DFT results

| Crystal | Space group | Method | Remark | Formation energy from the elements [eV atom⁻¹] | expt. |
|---|---|---|---|---|---|
| Lu₂LiNaO₄ | I4̄m2 | AM05 | - | -2.91 | - |
| RuNiCo₂Si₈ | Pmm2 | MACE-MPA-0 (machine-learned potential) | - | -0.42 | - |
| AlIn₂AsSb₂ | P3m1 | PBE+D4 | - | -0.11 | - |
| aluminum nitride | Pa3̄ | revPBE+D3(BJ) | doubtful: it includes the strain energy of another functional's geometry | -1.11 | AlN (P63mc): formation enthalpy = -318 kJ/mol (298.15 K) |
| Li₂CsCl₃ | Cmcm | GGA-PBEsol | - | -1.92 | - |
| Cu2Co3Ni3 | P4mm | SevenNet-0 (machine-learned potential) | - | 0.09 | - |
| AgPt | P6₃/mmc | GGA-PBEsol | - | -0.03 | - |
| YCaBaAsO₆ | F4̄3m | GGA-PBE | - | -2.53 | - |
| Al₅NP₄ | R3m | LAK | doubtful: it includes the strain energy of another functional's geometry | -0.70 | - |
| BaTi2SnO6 | P4/mmm | GGA-PBEsol | - | -2.75 | - |
| BaAuBi | P63/mmc | GGA-PBEsol | - | -0.80 | - |
| HfZrPb₂O₆ | I4mm | TPSS | doubtful: it includes the strain energy of another functional's geometry | -2.60 | - |